CuLaS2 (No. 14) (+2% uniaxial strain along [010]) was studied in PBEsol, where its directional harmonic mean hole mass ⟨1/m_h*⟩⁻¹ equals 0.447 m_e, its energy difference ΔE with respect to the unstrained lattice equals 2.756 meV/atom and its σ_uniaxial (tensile > 0) equals 2.264 GPa.
Within PBE+D3(BJ), As2Se3 (R-3m) is found to have a computed band-gap energy of 0.2 eV. Measurements on As2Se3 (amorphous) find an optical gap of 1.76 eV (298 K, Tauc gap).
MoNiAl2 (Fm-3m) was studied in PBEsol, where its computed band-gap energy equals 0.0 eV.
Within PBEsol, ZnMn2Ni (No. 123) is found to have a density ρ of 7.909 g/cm3, a mean NN distance of 2.517 Å, an a-axis lattice constant of 4.108 Å, a c-axis lattice parameter of 2.911 Å and an average of the 12 shortest interatomic distances from the Mn site of 2.647 Å.
RuTiSr3O7 (No. 107) (-3% biaxial strain in the (110) plane) was studied in PBEsol, where its mean density of states in a window of roughly ±0.4 eV centred on E_F equals 0.285 states/eV per atom, its spin polarization around the Fermi energy equals 2.10 % and its average of the two in-plane principal stresses (tension taken as positive) equals -9.864 GPa.
Within SCAN, MoFeSn (P63/mmc) (-1% biaxial strain in the (0001) plane) is found to have a computed band-gap energy of 0.0 eV.
Within r2SCAN, NiCrCa2O5 (No. 46) is found to have a largest atomic spin magnetic moment of 2.210 μ_B.
ordered ScIn0.5Ga0.5O3 (No. 146) was studied in MACE-MPA-0 (machine-learned potential), where its average volume per atom equals 12 Å3/atom.
Pd5PtMn2 (No. 123) (on the lattice of Mn2PtNi5) was studied in r2SCAN, where its mean NN distance equals 2.554 Å and its average of the 12 shortest interatomic distances from the Pd site equals 2.561 Å.
Within PBE, a sheet of PbSnO2 (remark: doubtful) is found to have a valence band maximum below the vacuum level of 5.5 eV.
Within PBE+D4, ordered In0.5Ga0.5Te (No. 186) is found to have an average volume per atom of 33 Å3/atom.
Within PBEsol, GaScO3 (No. 221) is found to have a formation energy per atom of -2.2 eV/atom.